crystal & space group & case & lab value & method & remark & result \\
\hline
Fe4W & Fmmm & - & - & PET-OMat-S (machine-learned potential) & - & volume 12.4 Å³/atom \\
CdSr2B2O6 & C2/m & - & - & r2SCAN meta-GGA & - & mean electron effective mass 0.46 m_e \\
HgCdZn2S3Se & Pm & +2.4% (001) biaxial strain & - & HSE06 hybrid DFT & - & calculated smallest direct gap 1.492 eV; energy relative to the unstrained cell 8.344 meV/atom; mean in-plane stress, positive in tension 2.348 GPa \\
CaH4Se2Br2 & C2/m & - & - & MACE-MPA-0+D3(BJ) (machine-learned potential) & - & volume 22.0 Å³/atom \\
AuKC2 & P42/mmc & -2.4% (001) biaxial strain & - & EV93 & - & mean electronic relative permittivity 4.098; long-wavelength refractive index (mean over directions) 2.024; birefringence (extraordinary less ordinary index) -0.474 \\
zirconium(IV) oxide & C2/m & same cell size and shape as SnO2 & unstrained ZrO2 (monoclinic, P21/c): highest zone-centre phonon 757 cm⁻¹ (highest Raman-active mode, Raman spectroscopy) & r2SCAN meta-GGA & without LO-TO splitting & highest zone-center phonon frequency 814 cm-1 \\
AcCsTeSe & R3m & - & - & AM05 & - & volume 41.7 Å³/atom \\
In7As2Sb5 & R3m & - & - & r2SCAN meta-GGA & - & bulk modulus 46 GPa \\
PdZr2Ge & P4/mmm & - & - & GGA-PBEsol & - & density of states within about 0.2 eV of the Fermi level 0.873 states/eV per atom; mean Fermi velocity 3.480 10⁵ m/s; Drude plasma energy (mean over directions) 4.749 eV; Drude plasma energy (in the basal plane) 5.196 eV; Drude plasma energy (along c) 3.696 eV; resistivity times mean free path, ρλ (mean over directions) 9.694 10⁻¹⁶ Ω m² \\
Ta2MoC2Si & I4mm & - & - & r2SCAN+SOC & - & calculated band gap 0.00 eV \\
MnTa2Ti2 & Fmmm & - & - & GGA-PBEsol & - & density of states within about 0.4 eV of the Fermi level 1.058 states/eV per atom; highest zone-centre vibration of the computed cell 309.1 cm⁻¹ \\
Ga6Sr4O12Te & I-43m & - & - & HSE06 hybrid DFT & - & formation energy -2.28 eV/atom \\
SnCuRh2 & I4/mmm & - & - & PET-OMat-S (machine-learned potential) & - & highest zone-centre vibration of the computed cell 219.0 cm⁻¹ \\
NiGe & P213 & - & - & r2SCAN meta-GGA & without LO-TO splitting & highest zone-center phonon frequency 246 cm-1 \\
NbTa2Li3O9 & Cmmm & - & - & HSE06 hybrid DFT & - & density 5.684 g/cm³; mean distance to the nearest neighbour 2.014 Å; lattice constant a 5.518 Å; lattice constant b 16.75 Å; lattice constant c 3.917 Å; mean distance from the Li site to its 12 nearest neighbours 2.749 Å \\
AlLiRb2H6 & P-3m1 & - & - & TASK & - & hole mass (harmonic mean over directions) 1.309 m_e \\